DFT results

compound, symmetry, functional, remark, ΔE relative to Fd-3m [meV atom⁻¹]
MgAg2, P63/mmc, EAM (force field), -, -7.74
SnS2, I-42d, PBE+D3, -, 76.46
beta-Si3N4, P63/m, MACE-MPA-0 (machine-learned potential), -, -151.9
AuO2, Fm-3m, TPSS, doubtful: it includes the strain energy of another functional's geometry, 192.0
TiS2, P-3m1, r2SCAN, doubtful: it includes the strain energy of another functional's geometry, -4.76
LiIn, R-3m, LAK, doubtful: it includes the strain energy of another functional's geometry, 133.0
GeO2, P41212, MACE-MPA-0 (machine-learned potential), -, -107.4
SnO2, P6222, MACE-MPA-0 (machine-learned potential), -, -77.80
inverse spinel MgGa2O4, Imma, MACE-MPA-0+D3(BJ) (machine-learned potential), -, -11.21
MoO2, I41/amd, SevenNet-0 (machine-learned potential), doubtful: it includes the strain energy of another functional's geometry, -358.7